O4ThTi [No. 88] by HSE06 → calculated band gap 5.52 eV